* MoNb$_{3}$S$_{8}$ in R3m, +3% biaxial strain in the (0001) plane: LDA (VWN) near-Fermi-level density of states (DOS, window half-width ≈ 0.4 eV) 0.718 states/eV per atom